DFT results

Task: estimate the r2SCAN + a Boltzmann size-effect model result for rock-salt LuS (Fm-3m) ((110) top surface, current along [1-10], single crystal with fully diffuse surfaces) (remark: not checked against measurements; its bulk resistivity comes from a calculation that missed its lab check; the phonons aren't converged).
Answer: square-wire resistivity at 295 K (5 nm wide) 44.7 μΩ cm, square-wire resistivity at 295 K (10 nm wide) 34.8 μΩ cm and square-wire resistivity at 295 K (20 nm wide) 30.2 μΩ cm

Task: estimate the r2SCAN + a Boltzmann size-effect model result for fcc Ca (Fm-3m) ((001) top surface, current along [110], single crystal with fully diffuse surfaces) (remark: not checked against measurements).
Answer: square-wire resistivity at 295 K (5 nm wide) 30.6 μΩ cm, square-wire resistivity at 295 K (10 nm wide) 18.4 μΩ cm and square-wire resistivity at 295 K (20 nm wide) 12.1 μΩ cm

Task: estimate the RPBE + a Boltzmann size-effect model result for ε-NiIn (P6/mmm) (averaged over orientations, single crystal with fully diffuse surfaces) (remark: not checked against measurements; its bulk resistivity comes from a calculation that missed its lab check).
Answer: square-wire resistivity at 295 K (5 nm wide) 76.8 μΩ cm, square-wire resistivity at 295 K (10 nm wide) 48.9 μΩ cm, square-wire resistivity at 295 K (20 nm wide) 34.4 μΩ cm and square-wire resistivity at 295 K (50 nm wide) 25.5 μΩ cm

Task: estimate the r2SCAN + a Boltzmann size-effect model result for TiNi2Cu (Pmmn) ((111) top surface, current along [10-1], single crystal with fully diffuse surfaces, with the a axis shorter than b) (remark: not checked against measurements; its bulk resistivity comes from a calculation that missed its lab check).
Answer: square-wire resistivity at 295 K (5 nm wide) 55.6 μΩ cm, square-wire resistivity at 295 K (10 nm wide) 37.0 μΩ cm and square-wire resistivity at 295 K (20 nm wide) 27.8 μΩ cm

Task: estimate the r2SCAN + a Boltzmann size-effect model result for CrB-type HfAl (J ⟂ [100] within the (010) surface plane, single crystal, Fuchs-Sondheimer-type diffuse surfaces with p = 0) (remark: not checked against measurements; its bulk resistivity comes from a calculation that missed its lab check).
Answer: square-wire resistivity at 295 K (5 nm wide) 62.9 μΩ cm, square-wire resistivity at 295 K (10 nm wide) 50.3 μΩ cm and square-wire resistivity at 295 K (20 nm wide) 43.4 μΩ cm

Task: estimate the r2SCAN + a Boltzmann size-effect model result for YAu2Si2 (I4/mmm, tetragonal) (single-crystalline, (100) top surface, I ∥ [010], specularity parameter p = 0 at all surfaces) (remark: not checked against measurements; its bulk resistivity comes from a calculation that missed its lab check).
Answer: square-wire resistivity at 295 K (5 nm wide) 53.1 μΩ cm, square-wire resistivity at 295 K (10 nm wide) 35.3 μΩ cm and square-wire resistivity at 295 K (20 nm wide) 26.5 μΩ cm

Q: What does r2SCAN + a Boltzmann size-effect model give for NiSi2 (Fm-3m, cubic) (J ⟂ [10-1] within the (111) surface plane, single crystal, Fuchs-Sondheimer-type diffuse surfaces with p = 0) (remark: not checked against measurements; its bulk resistivity comes from a calculation that missed its lab check)?
A: The square-wire resistivity at 295 K (5 nm wide) is 39.8 μΩ cm, the square-wire resistivity at 295 K (10 nm wide) is 25.8 μΩ cm and the square-wire resistivity at 295 K (20 nm wide) is 18.5 μΩ cm.

Q: What does r2SCAN + a Boltzmann size-effect model give for ScNi2Si2 (I4/mmm, tetragonal) (single-crystalline, (001) top surface, I ∥ [100], specularity parameter p = 0 at all surfaces) (remark: not checked against measurements; its bulk resistivity comes from a calculation that missed its lab check)?
A: The square-wire resistivity at 295 K (5 nm wide) is 47.6 μΩ cm, the square-wire resistivity at 295 K (10 nm wide) is 33.7 μΩ cm and the square-wire resistivity at 295 K (20 nm wide) is 26.9 μΩ cm.

Task: estimate the r2SCAN + a Boltzmann size-effect model result for Au3In (Pmmn) ((101) top surface, current in that plane and perpendicular to [010], single crystal with fully diffuse surfaces, with the a axis shorter than b) (remark: not checked against measurements; its bulk resistivity comes from a calculation that missed its lab check).
Answer: square-wire resistivity at 295 K (5 nm wide) 31.0 μΩ cm, square-wire resistivity at 295 K (10 nm wide) 20.6 μΩ cm and square-wire resistivity at 295 K (20 nm wide) 15.6 μΩ cm

Q: What does r2SCAN + a Boltzmann size-effect model give for V3B4 (Immm, orthorhombic) (single-crystalline, (101) top surface, I ∥ [010], specularity parameter p = 0 at all surfaces) (remark: not checked against measurements; its bulk resistivity comes from a calculation that missed its lab check)?
A: The square-wire resistivity at 295 K (5 nm wide) is 32.4 μΩ cm, the square-wire resistivity at 295 K (10 nm wide) is 21.7 μΩ cm and the square-wire resistivity at 295 K (20 nm wide) is 16.2 μΩ cm.

Q: What does r2SCAN + a Boltzmann size-effect model give for tetragonal YC2 (I4/mmm, tetragonal) (J ⟂ [010] within the (101) surface plane, single crystal, Fuchs-Sondheimer-type diffuse surfaces with p = 0) (remark: not checked against measurements; its bulk resistivity comes from a calculation that missed its lab check)?
A: The square-wire resistivity at 295 K (5 nm wide) is 28.9 μΩ cm, the square-wire resistivity at 295 K (10 nm wide) is 20.3 μΩ cm and the square-wire resistivity at 295 K (20 nm wide) is 16.0 μΩ cm.

Task: estimate the RPBE + a Boltzmann size-effect model result for Heusler Ni2ZrAl (single-crystalline, (110) top surface, I ∥ [1-10], specularity parameter p = 0 at all surfaces) (remark: not checked against measurements; its bulk resistivity comes from a calculation that missed its lab check; the lattice has imaginary phonons at 295 K in one or more functionals).
Answer: square-wire resistivity at 295 K (5 nm wide) 80.6 μΩ cm, square-wire resistivity at 295 K (10 nm wide) 69.2 μΩ cm and square-wire resistivity at 295 K (20 nm wide) 64.0 μΩ cm

Q: What does r2SCAN + a Boltzmann size-effect model give for 4H-Ag (P63/mmc, hexagonal) (J ⟂ [11-20] within the (0001) surface plane, single crystal, Fuchs-Sondheimer-type diffuse surfaces with p = 0) (remark: not checked against measurements)?
A: The square-wire resistivity at 295 K (5 nm wide) is 21.8 μΩ cm, the square-wire resistivity at 295 K (10 nm wide) is 11.8 μΩ cm and the square-wire resistivity at 295 K (20 nm wide) is 6.75 μΩ cm.

Q: What does r2SCAN + a Boltzmann size-effect model give for B2 TiRe (single-crystalline, (110) top surface, I ∥ [001], specularity parameter p = 0 at all surfaces) (remark: not checked against measurements; its bulk resistivity comes from a calculation that missed its lab check)?
A: The square-wire resistivity at 295 K (5 nm wide) is 19.3 μΩ cm, the square-wire resistivity at 295 K (10 nm wide) is 12.8 μΩ cm and the square-wire resistivity at 295 K (20 nm wide) is 9.49 μΩ cm.

Q: What does r2SCAN + a Boltzmann size-effect model give for LaPd2Si2 (I4/mmm) ((110) top surface, current along [1-11], single crystal with fully diffuse surfaces) (remark: not checked against measurements; its bulk resistivity comes from a calculation that missed its lab check)?
A: The square-wire resistivity at 295 K (5 nm wide) is 33.6 μΩ cm, the square-wire resistivity at 295 K (10 nm wide) is 23.7 μΩ cm and the square-wire resistivity at 295 K (20 nm wide) is 18.9 μΩ cm.

Q: What does r2SCAN + a Boltzmann size-effect model give for YNi4Si (Cmmm, orthorhombic) ((100) top surface, in-plane current perpendicular to [001], single crystal, fully diffuse surfaces, setting with a < b) (remark: not checked against measurements; its bulk resistivity comes from a calculation that missed its lab check)?
A: The square-wire resistivity at 295 K (5 nm wide) is 29.1 μΩ cm, the square-wire resistivity at 295 K (10 nm wide) is 20.3 μΩ cm and the square-wire resistivity at 295 K (20 nm wide) is 15.8 μΩ cm.

Q: What does r2SCAN + a Boltzmann size-effect model give for CrB-type ScSi (J ⟂ [001] within the (100) surface plane, single crystal, Fuchs-Sondheimer-type diffuse surfaces with p = 0) (remark: not checked against measurements; its bulk resistivity comes from a calculation that missed its lab check)?
A: The square-wire resistivity at 295 K (5 nm wide) is 113 μΩ cm, the square-wire resistivity at 295 K (10 nm wide) is 69.0 μΩ cm and the square-wire resistivity at 295 K (20 nm wide) is 47.9 μΩ cm.

Task: estimate the r2SCAN+SOC + a Boltzmann size-effect model result for Zr4Al3 (P6/mmm, hexagonal) (single-crystalline, specularity parameter p = 0, average over crystal orientations) (remark: not checked against measurements; its bulk resistivity comes from a calculation that missed its lab check).
Answer: square-wire resistivity at 295 K (5 nm wide) 64.2 μΩ cm, square-wire resistivity at 295 K (10 nm wide) 44.1 μΩ cm, square-wire resistivity at 295 K (20 nm wide) 34.1 μΩ cm and square-wire resistivity at 295 K (50 nm wide) 28.3 μΩ cm

Q: What does RPBE + a Boltzmann size-effect model give for Cu2As (P4/nmm, tetragonal) (single-crystalline, specularity parameter p = 0, average over crystal orientations) (remark: not checked against measurements; its bulk resistivity comes from a calculation that missed its lab check)?
A: The square-wire resistivity at 295 K (5 nm wide) is 38.2 μΩ cm, the square-wire resistivity at 295 K (10 nm wide) is 27.5 μΩ cm, the square-wire resistivity at 295 K (20 nm wide) is 22.2 μΩ cm and the square-wire resistivity at 295 K (50 nm wide) is 19.2 μΩ cm.

Q: What does r2SCAN + a Boltzmann size-effect model give for half-Heusler NiZnSb (J ⟂ [110] within the (001) surface plane, single crystal, Fuchs-Sondheimer-type diffuse surfaces with p = 0) (remark: not checked against measurements; its bulk resistivity comes from a calculation that missed its lab check)?
A: The square-wire resistivity at 295 K (5 nm wide) is 29.0 μΩ cm, the square-wire resistivity at 295 K (10 nm wide) is 18.0 μΩ cm and the square-wire resistivity at 295 K (20 nm wide) is 12.5 μΩ cm.

Q: What does r2SCAN + a Boltzmann size-effect model give for Au2InGa2 (P63/mmc, hexagonal) (single-crystalline, (10-11) top surface, I ∥ [-12-10], specularity parameter p = 0 at all surfaces) (remark: not checked against measurements; its bulk resistivity comes from a calculation that missed its lab check)?
A: The square-wire resistivity at 295 K (5 nm wide) is 28.8 μΩ cm, the square-wire resistivity at 295 K (10 nm wide) is 19.1 μΩ cm and the square-wire resistivity at 295 K (20 nm wide) is 14.1 μΩ cm.

Task: estimate the r2SCAN + a Boltzmann size-effect model result for Li2MgIn (Fm-3m, cubic) (J ⟂ [1-10] within the (110) surface plane, single crystal, Fuchs-Sondheimer-type diffuse surfaces with p = 0) (remark: not checked against measurements; its bulk resistivity comes from a calculation that missed its lab check).
Answer: square-wire resistivity at 295 K (5 nm wide) 26.6 μΩ cm, square-wire resistivity at 295 K (10 nm wide) 17.9 μΩ cm and square-wire resistivity at 295 K (20 nm wide) 13.3 μΩ cm

Task: estimate the PBEsol + a Boltzmann size-effect model result for cubic Al3Zr (single-crystalline, specularity parameter p = 0, average over crystal orientations) (remark: not checked against measurements; its bulk resistivity comes from a calculation that missed its lab check).
Answer: square-wire resistivity at 295 K (5 nm wide) 27.5 μΩ cm, square-wire resistivity at 295 K (10 nm wide) 18.2 μΩ cm, square-wire resistivity at 295 K (20 nm wide) 13.5 μΩ cm and square-wire resistivity at 295 K (50 nm wide) 10.7 μΩ cm

Q: What does r2SCAN + a Boltzmann size-effect model give for delta-Pd2Al3 (J ⟂ [0001] within the (11-20) surface plane, single crystal, Fuchs-Sondheimer-type diffuse surfaces with p = 0) (remark: not checked against measurements; its bulk resistivity comes from a calculation that missed its lab check)?
A: The square-wire resistivity at 295 K (5 nm wide) is 28.7 μΩ cm, the square-wire resistivity at 295 K (10 nm wide) is 17.2 μΩ cm and the square-wire resistivity at 295 K (20 nm wide) is 11.3 μΩ cm.